DFT results

Compound & Space group & Case & Method & Remark & Result \\
\hline
HT-TiPtGe (001) surface & Pnma & 7.5-Å-thick slab & DFT-HSE06 & doubtful: it includes the strain energy of another functional's geometry & surface energy 2.16 J/m2 \\
V₉Cu & Cmmm & - & MACE-MPA-0 (machine-learned potential) & - & formation energy 0.01 eV/atom \\